compound; space group; system; theory; remark; result
Mo1 P3 Ta1 W1; Amm2, No. 38; -1.2% uniaxial strain along [100]; r²SCAN+rVV10+SOC; -; average DOS within approximately ±0.2 eV of the Fermi level 0.392 states/eV per atom
Ga3Te2Se; -; sheet; PBE0@PBE; -; calculated energy band gap 2.71 eV
spinel CuGa2O4; -; -; DFT-PBEsol; -; K_0 184 GPa
MnP-type PtSi; -; +2% biaxial strain in the (001) plane, other dimensions held; DFT-PBEsol; -; lowest zone-center optical phonon frequency (negative if imaginary) -29.93 1/cm
Mo1 O12 Re3; P4/mmm, No. 123; -; DFT-PBEsol; -; volume per atom 13.2 Å3/atom
Ni6 Pd1; R-3, No. 148; -; DFT-PBE; -; "unit cell dimension a 6.717 angstrom; lattice parameter c 6.226 angstrom; ρ 9.389 g/cm³; average distance from each atom to its closest neighbor 2.487 angstrom; shortest Pd–neighbor distance in the first coordination shell 2.559 angstrom; distance from Pd to its farthest first-shell neighbor 2.570 angstrom"
TaNiAl2; I4/mmm; at 4.5 GPa; DFT-PBE; -; volume per atom 14.4 Å3/atom
Ge1 Sb2 Sc2 Te7; P3m1, No. 156; -; PET-MAD-S 1.6 (machine-learned potential); doubtful: it includes the strain energy of another functional's geometry; formation enthalpy -0.66 eV/atom